Task: estimate the PBEsol on HSE06 geometries result for a pair made of strontium replacing hafnium and a vacant oxygen site in o-HfO2 [#29] (charge +1, spin 1/2, on the O site with 3 Hf at a mean 2.10 Å, about C1 symmetry, nucleus: Hf with 7 O at 2.07 to 2.23 Å, 2.07 Å from the atom with the most spin) (remark: this charge is never the stable one; the electron may be partly the host's own).
Answer: net unpaired spin inside the atomic Voronoi polyhedron -0.003 electrons

Q: What does r2SCAN on HSE06 geometries give for iron replacing silicon in 3C-CSi (3C polytype, charge 0, spin 2, about C3v symmetry, nucleus: Si with 4 C at 1.88 to 1.90 Å, 3.09 Å from the atom with the most spin, mean of 3 alike) (remark: may be spin-contaminated)?
A: The net unpaired spin inside the atomic Voronoi polyhedron is 0.017 electrons.

Q: What does HSE06 give for Bi on Si's site next to Te on Si's site in diamond cubic Si [Fd-3m] (charge 0, spin 1/2, about C3v symmetry, nucleus: Si with 3 Si at 2.33 to 2.34 Å and 1 Te at 2.58 Å, with the most spin, mean of 3 alike) (remark: probably depends on the cell's size)?
A: The net unpaired spin inside the atomic Voronoi polyhedron is 0.090 electrons, the local s-channel spin population (PAW-sphere projection) is 0.002 electrons and the integrated p spin density inside the atomic PAW sphere is 0.030 electrons.

Q: What does HSE06 give for ruthenium replacing zirconium in monoclinic O2Zr [#14] (charge 0, spin 1, about C1 symmetry, nucleus: Ru with 6 O at 1.89 to 2.17 Å, part of the defect and with the most spin)?
A: The net unpaired spin inside the atomic Voronoi polyhedron is 1.591 electrons, the local s-channel spin population (PAW-sphere projection) is 0.007 electrons, the integrated p spin density inside the atomic PAW sphere is 0.008 electrons, the integrated d spin density inside the atomic PAW sphere is 1.532 electrons and the f-projected spin magnetization within the atom's PAW sphere is 0.001 electrons.

Task: estimate the r2SCAN on HSE06 geometries result for a vacant silicon site in HfO4Si [#141] (charge +2, spin 2, about Cs symmetry, nucleus: O with 1 Si at 1.63 Å and 2 Hf at 2.13 to 2.32 Å, 2.2 Å from the atom with the most spin) (remark: a lower, rearranged state exists; the state is in doubt).
Answer: net unpaired spin inside the atomic Voronoi polyhedron 0.117 electrons